r2SCAN+rVV10 run on MFM capacitor at 0 V (ferroelectric: tetragonal P4mm PbZr0.5Ti0.5O3 (001), both electrodes: Al (001)), 17 cation planes thick, ending in (Zr,Ti)O2, ordered alloy, fcc Al strained to fit the film, abrupt single-domain model, planes counted from the interface that the polarization points away from (remark: not checked against measurements) finished: local cation–anion polar displacement normal to the interface at cation plane 1 = 0.47 Å, local cation–anion polar displacement normal to the interface at cation plane 2 = 0.53 Å, local cation–anion polar displacement normal to the interface at cation plane 3 = 0.40 Å, local cation–anion polar displacement normal to the interface at cation plane 4 = 0.53 Å, local cation–anion polar displacement normal to the interface at cation plane 5 = 0.39 Å, local cation–anion polar displacement normal to the interface at cation plane 6 = 0.52 Å
r2SCAN+rVV10 run on NiSi2/Al0.75Y0.25N/NiSi2 stack in short circuit ((0001)-oriented wurtzite film, Si-terminated (111) electrodes), 8 cation planes thick, ordered alloy with zigzag chains of the rarer cation, fluorite-type NiSi2 strained to fit the film, abrupt single-domain model, planes counted from the interface that the polarization points away from (remark: not checked against measurements) finished: local cation–anion polar displacement normal to the interface at cation plane 1 = 0.52 Å, local cation–anion polar displacement normal to the interface at cation plane 2 = 0.57 Å, local cation–anion polar displacement normal to the interface at cation plane 3 = 0.56 Å, local cation–anion polar displacement normal to the interface at cation plane 4 = 0.56 Å, local cation–anion polar displacement normal to the interface at cation plane 5 = 0.55 Å, local cation–anion polar displacement normal to the interface at cation plane 6 = 0.57 Å
r2SCAN+rVV10 run on ZrN/Al0.75Sc0.25N/ZrN stack in short circuit ((0001)-oriented wurtzite film, Zr-terminated (111) electrodes), 8 cation layers thick, ordered alloy with zigzag minority-cation chains, rocksalt ZrN strained to match the film, abrupt interfaces, single domain, layers numbered from the interface the polarization points away from (remark: not checked against measurements) finished: local cation–anion polar displacement normal to the interface at cation plane 1 = 0.69 Å, local cation–anion polar displacement normal to the interface at cation plane 2 = 0.58 Å, local cation–anion polar displacement normal to the interface at cation plane 3 = 0.57 Å, local cation–anion polar displacement normal to the interface at cation plane 4 = 0.57 Å, local cation–anion polar displacement normal to the interface at cation plane 5 = 0.58 Å, local cation–anion polar displacement normal to the interface at cation plane 6 = 0.58 Å
r2SCAN+rVV10 run on a shorted capacitor of wurtzite Al0.67Sc0.33N (0001) between Mo(110) electrodes, 6 cation planes thick, ordered alloy with zigzag chains of the rarer cation, bcc Mo strained to fit the film, abrupt single-domain model, planes counted from the interface that the polarization points away from (remark: not checked against measurements) finished: local cation–anion polar displacement normal to the interface at cation plane 1 = 0.55 Å, local cation–anion polar displacement normal to the interface at cation plane 2 = 0.52 Å, local cation–anion polar displacement normal to the interface at cation plane 3 = 0.52 Å, local cation–anion polar displacement normal to the interface at cation plane 4 = 0.53 Å, local cation–anion polar displacement normal to the interface at cation plane 5 = 0.52 Å, local cation–anion polar displacement normal to the interface at cation plane 6 = 0.55 Å
r2SCAN+rVV10 run on tetragonal (P4mm) BaTiO3(001) sandwiched between RuO2-terminated SrRuO3(001) electrodes under short-circuit conditions, 17 cation planes thick, ending in BaO, cubic perovskite SrRuO3 strained to fit the film, abrupt single-domain model, with La in place of all the outermost cations at its top interface, polarized away from the top interface, planes counted from the interface that the polarization points away from (remark: not checked against measurements) finished: local cation–anion polar displacement normal to the interface at cation plane 1 = -0.09 Å, local cation–anion polar displacement normal to the interface at cation plane 2 = 0.14 Å, local cation–anion polar displacement normal to the interface at cation plane 3 = 0.13 Å, local cation–anion polar displacement normal to the interface at cation plane 4 = 0.12 Å, local cation–anion polar displacement normal to the interface at cation plane 5 = 0.12 Å, local cation–anion polar displacement normal to the interface at cation plane 6 = 0.13 Å
r2SCAN+rVV10 run on MFM capacitor at 0 V (ferroelectric: tetragonal P4mm BaTiO3 (001), both electrodes: Pt (001)), 21 cation planes thick, ending in TiO2, fcc Pt strained to fit the film, abrupt single-domain model, planes counted from the interface that the polarization points away from (remark: not checked against measurements) finished: local cation–anion polar displacement normal to the interface at cation plane 1 = 0.03 Å, local cation–anion polar displacement normal to the interface at cation plane 2 = 0.10 Å, local cation–anion polar displacement normal to the interface at cation plane 3 = 0.11 Å, local cation–anion polar displacement normal to the interface at cation plane 4 = 0.10 Å, local cation–anion polar displacement normal to the interface at cation plane 5 = 0.12 Å, local cation–anion polar displacement normal to the interface at cation plane 6 = 0.10 Å
r2SCAN+rVV10 run on a shorted capacitor of wurtzite Al0.67Sc0.33N (0001) between Al(111) electrodes, 8 cation planes thick, ordered alloy with zigzag chains of the rarer cation, fcc Al strained to fit the film, abrupt single-domain model, with 2/3 N added for each outermost cation at its top interface, polarized toward the top interface, planes counted from the interface that the polarization points away from (remark: not checked against measurements; an electrode reconstructed) finished: local cation–anion polar displacement normal to the interface at cation plane 1 = 0.49 Å, local cation–anion polar displacement normal to the interface at cation plane 2 = 0.51 Å, local cation–anion polar displacement normal to the interface at cation plane 3 = 0.51 Å, local cation–anion polar displacement normal to the interface at cation plane 4 = 0.51 Å, local cation–anion polar displacement normal to the interface at cation plane 5 = 0.51 Å, local cation–anion polar displacement normal to the interface at cation plane 6 = 0.51 Å
r2SCAN+rVV10 run on tetragonal (P4mm) KNbO3(001) sandwiched between LaO-terminated LaNiO3(001) electrodes under short-circuit conditions, 17 cation planes thick, ending in NbO2, cubic perovskite LaNiO3 strained to fit the film, abrupt single-domain model, planes counted from the interface that the polarization points away from (remark: not checked against measurements) finished: local cation–anion polar displacement normal to the interface at cation plane 1 = 0.19 Å, local cation–anion polar displacement normal to the interface at cation plane 2 = 0.10 Å, local cation–anion polar displacement normal to the interface at cation plane 3 = 0.14 Å, local cation–anion polar displacement normal to the interface at cation plane 4 = 0.08 Å, local cation–anion polar displacement normal to the interface at cation plane 5 = 0.13 Å, local cation–anion polar displacement normal to the interface at cation plane 6 = 0.07 Å
r2SCAN+rVV10 run on MFM capacitor at 0 V (ferroelectric: tetragonal P4mm BaTiO3 (001), both electrodes: Al (001)), 17 cation planes thick, ending in TiO2, fcc Al strained to fit the film, abrupt single-domain model, planes counted from the interface that the polarization points away from (remark: not checked against measurements) finished: local cation–anion polar displacement normal to the interface at cation plane 1 = 0.24 Å, local cation–anion polar displacement normal to the interface at cation plane 2 = 0.16 Å, local cation–anion polar displacement normal to the interface at cation plane 3 = 0.17 Å, local cation–anion polar displacement normal to the interface at cation plane 4 = 0.14 Å, local cation–anion polar displacement normal to the interface at cation plane 5 = 0.15 Å, local cation–anion polar displacement normal to the interface at cation plane 6 = 0.13 Å
r2SCAN+rVV10 run on NbN/Al0.67Sc0.33N/NbN stack in short circuit ((0001)-oriented wurtzite film, N-terminated (111) electrodes), 8 cation layers thick, ordered alloy with zigzag minority-cation chains, rocksalt NbN strained to match the film, abrupt interfaces, single domain, layers numbered from the interface the polarization points away from (remark: not checked against measurements; the electrode is strained by up to 5.0%; an electrode reconstructed) finished: local cation–anion polar displacement normal to the interface at cation plane 1 = 0.44 Å, local cation–anion polar displacement normal to the interface at cation plane 2 = 0.51 Å, local cation–anion polar displacement normal to the interface at cation plane 3 = 0.51 Å, local cation–anion polar displacement normal to the interface at cation plane 4 = 0.51 Å, local cation–anion polar displacement normal to the interface at cation plane 5 = 0.51 Å, local cation–anion polar displacement normal to the interface at cation plane 6 = 0.51 Å
r2SCAN+rVV10 run on short-circuited metal-insulator-metal stack (metal: Ni(110), insulator: wurtzite AlN(0001)), 8 cation layers thick, fcc Ni strained to match the film, abrupt interfaces, single domain, layers numbered along the polarization direction (remark: not checked against measurements) finished: local cation–anion polar displacement normal to the interface at cation plane 1 = 0.56 Å, local cation–anion polar displacement normal to the interface at cation plane 2 = 0.57 Å, local cation–anion polar displacement normal to the interface at cation plane 3 = 0.58 Å, local cation–anion polar displacement normal to the interface at cation plane 4 = 0.58 Å, local cation–anion polar displacement normal to the interface at cation plane 5 = 0.58 Å, local cation–anion polar displacement normal to the interface at cation plane 6 = 0.58 Å
r2SCAN+rVV10 run on a shorted capacitor of tetragonal (P4mm) BaTiO3 (001) between Au(001) electrodes, 17 cation planes thick, ending in TiO2, fcc Au strained to fit the film, abrupt single-domain model, planes counted from the interface that the polarization points away from (remark: not checked against measurements) finished: local cation–anion polar displacement normal to the interface at cation plane 1 = 0.11 Å, local cation–anion polar displacement normal to the interface at cation plane 2 = 0.05 Å, local cation–anion polar displacement normal to the interface at cation plane 3 = 0.12 Å, local cation–anion polar displacement normal to the interface at cation plane 4 = 0.08 Å, local cation–anion polar displacement normal to the interface at cation plane 5 = 0.11 Å, local cation–anion polar displacement normal to the interface at cation plane 6 = 0.08 Å
r2SCAN+rVV10 run on short-circuited metal-insulator-metal stack (metal: Rh(001), insulator: wurtzite AlN(0001)), 8 cation layers thick, fcc Rh strained to match the film, abrupt interfaces, single domain, layers numbered along the polarization direction (remark: not checked against measurements) finished: local cation–anion polar displacement normal to the interface at cation plane 1 = 0.54 Å, local cation–anion polar displacement normal to the interface at cation plane 2 = 0.59 Å, local cation–anion polar displacement normal to the interface at cation plane 3 = 0.59 Å, local cation–anion polar displacement normal to the interface at cation plane 4 = 0.59 Å, local cation–anion polar displacement normal to the interface at cation plane 5 = 0.59 Å, local cation–anion polar displacement normal to the interface at cation plane 6 = 0.59 Å
r2SCAN+rVV10 run on tetragonal (P4mm) PbTiO3(001) sandwiched between SrO-terminated SrRuO3(001) electrodes under short-circuit conditions, 17 cation planes thick, ending in TiO2, cubic perovskite SrRuO3 strained to fit the film, abrupt single-domain model, with Sn in place of all the outermost cations at its top interface, polarized away from the top interface, planes counted from the interface that the polarization points away from (remark: not checked against measurements) finished: local cation–anion polar displacement normal to the interface at cation plane 1 = 0.38 Å, local cation–anion polar displacement normal to the interface at cation plane 2 = 0.26 Å, local cation–anion polar displacement normal to the interface at cation plane 3 = 0.18 Å, local cation–anion polar displacement normal to the interface at cation plane 4 = 0.26 Å, local cation–anion polar displacement normal to the interface at cation plane 5 = 0.20 Å, local cation–anion polar displacement normal to the interface at cation plane 6 = 0.25 Å
r2SCAN+rVV10 run on NiSi2/Al0.67Sc0.33N/NiSi2 stack in short circuit ((0001)-oriented wurtzite film, Si-terminated (111) electrodes), 8 cation planes thick, ordered alloy with zigzag chains of the rarer cation, fluorite-type NiSi2 strained to fit the film, abrupt single-domain model, polarized from bottom to top, with one N vacancy in the outermost layer at the bottom interface, one per 83 Å², neutral cell, planes counted from the interface that the polarization points away from (remark: not checked against measurements) finished: local cation–anion polar displacement normal to the interface at cation plane 1 = 0.45 Å, local cation–anion polar displacement normal to the interface at cation plane 2 = 0.51 Å, local cation–anion polar displacement normal to the interface at cation plane 3 = 0.51 Å, local cation–anion polar displacement normal to the interface at cation plane 4 = 0.51 Å, local cation–anion polar displacement normal to the interface at cation plane 5 = 0.51 Å, local cation–anion polar displacement normal to the interface at cation plane 6 = 0.50 Å
r2SCAN+rVV10 run on polar orthorhombic Hf0.5Zr0.5O2(111) thin film (space group Pca2_1) with rhodium (111) top and bottom electrodes shorted together, 6 cation layers, ordered alloy, fcc Rh strained to match the film, abrupt interfaces, single domain, polarization referenced to cubic fluorite, layers numbered along the polarization direction (remark: not checked against measurements) finished: local cation–anion polar displacement normal to the interface at cation plane 1 = 0.14 Å, local cation–anion polar displacement normal to the interface at cation plane 2 = 0.18 Å, local cation–anion polar displacement normal to the interface at cation plane 3 = 0.18 Å, local cation–anion polar displacement normal to the interface at cation plane 4 = 0.18 Å, local cation–anion polar displacement normal to the interface at cation plane 5 = 0.17 Å, local cation–anion polar displacement normal to the interface at cation plane 6 = 0.23 Å